{"compound": "TiPSe", "space_group": "Immm", "system": "(100) surface, 10.0-Å-thick slab", "method": "LDA", "electronic density of states near the Fermi level (within about 0.2 eV) [states/eV per atom]": 0.386}
{"compound": "CrAl", "space_group": "P4/nmm", "system": "(100) surface, 11.9-Å-thick slab", "method": "HSEsol", "electronic density of states near the Fermi level (within about 0.2 eV) [states/eV per atom]": 0.413}
{"compound": "Ru5Rh", "space_group": "P-6m2", "system": "(11-20) surface, 5.4 Å film", "method": "HSE06", "electronic density of states near the Fermi level (within about 0.2 eV) [states/eV per atom]": 0.943}
{"compound": "UPtSn", "space_group": "P-62m", "method": "r2SCAN", "electronic density of states near the Fermi level (within about 0.2 eV) [states/eV per atom]": 0.835, "spin polarization P close to the Fermi level [%]": 62.12, "largest atomic spin magnetic moment [Bohr magnetons]": 2.628}
{"compound": "SrAu2ZnSn", "space_group": "I-4m2", "system": "(100) surface, 4.4 Å film", "method": "r2SCAN+SOC", "electronic density of states near the Fermi level (within about 0.2 eV) [states/eV per atom]": 0.716}
{"compound": "Sc2TeS", "space_group": "R3m", "system": "(11-20) surface, 3.8-Å-thick slab", "method": "v2-sregTM", "electronic density of states near the Fermi level (within about 0.2 eV) [states/eV per atom]": 1.002}
{"compound": "MgYAl4", "space_group": "Immm", "system": "(100) surface, 6.7-Å-thick slab", "method": "PBEsol", "remark": "doubtful", "electronic density of states near the Fermi level (within about 0.2 eV) [states/eV per atom]": 0.507}
{"compound": "Fe2PdNi2", "space_group": "P4/mbm", "system": "(100) surface, 13.5-Å-thick slab", "method": "PBEsol", "electronic density of states near the Fermi level (within about 0.2 eV) [states/eV per atom]": 0.838, "spin polarization P close to the Fermi level [%]": -62.56, "largest atomic spin magnetic moment [Bohr magnetons]": 2.980}